First-principles data

We ran r2SCAN+rVV10 on the (110) face of MgCd3Se4 [Pmn21] and found that its γ_surf is 0.46 J/m2.

We ran DFT (r2SCAN) on Cs8Cd7In8WF48 [Cm] and found that its modulus of rigidity (G) is 17 GPa and its elastic modulus (E) is 43 GPa.

We ran the study of adsorption in HSE06+D4 (starting from r2SCAN's structures) on the (131) face of Zr6N5 [C2/m] and found that its hydrogen adsorption energy E_ads at the HSE06-D4 level is -0.74 eV, its adsorption energy E_ads of OH calculated using HSE06 with the D4 dispersion correction is -1.47 eV and its E_ads(H) − E_ads(OH) (HSE06+D4) is 0.73 eV.

When a dilute Ni solute in Ru2B3 [P63/mmc] is calculated with DFT (r2SCAN), the ΔH_sol(Ni on Ru site) is 0.86 eV, the Ru-site substitutional solution enthalpy of Ni at solute saturation is 1.29 eV, the misfit volume of substitutional nickel on the ruthenium sublattice is -2.3 Å^3 and the Ni–vacancy binding energy for Ni on the Ru site is 0.32 eV.

We ran DFT (r2SCAN) on CrIr3 [P63/mmc] and found that its compression modulus is 312 GPa.

When perovskite CaCrO3 is calculated with hybrid DFT (HSE06), the theoretical band gap E_g is 2.08 eV.

We ran the study of doping limits (r2SCAN+rVV10, against HSE06's band edges) on Ba2LaAg5Se6 [C2/m] and found that its n-type doping limit below the CBM is 0.721 eV.

When the (109) face of Fe5Pt4 [I4/mmm] is calculated with DFT (r2SCAN), the work function φ is 4.75 eV.

When the (001) face of ZrTaN [P4/nmm] is calculated with RPBE, the RPBE-calculated oxygen adsorption energy ΔE_O* is -0.01 eV, the RPBE adsorption energy of CO is -0.63 eV and the DFT-RPBE adsorption energy of atomic oxygen minus that of CO is 0.61 eV.

We ran HSE06 with spin-orbit coupling where it matters, over all directions on Ag2HgSiO4 [I-4] and found that its effective mass of electrons is 0.34 m0.

We ran DFT (r2SCAN) on the (001) face of CaCoAsH [P4/nmm] and found that its γ_surf is 1.27 J/m2.

We ran hybrid DFT (HSE06) on LaNb7O19 [P321] and found that its theoretical direct gap E_g^dir is 3.79 eV.

When the (001) face of CaRh3 [C2/m] is calculated with the study of adsorption in HSE06+D4 (starting from r2SCAN's structures), the hydrogen adsorption energy E_ads at the HSE06-D4 level is -0.81 eV.

We ran DFT (r2SCAN) on Ba3SrO4 [Pm-3m] and found that its formation energy per atom is -2.78 eV atom⁻¹.

We ran PBEsol against the same mixture relaxed again on Cu2Ta4O11 [C2/c] (compare: mixture) and found that its PBEsol decomposition energy ΔE_decomp (compound minus competing-phase mixture) is 30 meV atom⁻¹.

When TaAuBe [Pnma] is calculated with DFT (r2SCAN), the density is 15.24 g/cm^3, the energy relative to the most stable decomposition products is 46 meV atom⁻¹, the cohesive energy E_c is 5.28 eV atom⁻¹ and the density of states at the Fermi energy is 0.30 per eV per atom.